Calculated properties

formula	symmetry	method	remark	energy relative to the Pmna structure [meV/atom]
wurtzite SiGe	P6_3mc	LDA	doubtful: it includes the strain energy of another functional's geometry	14.38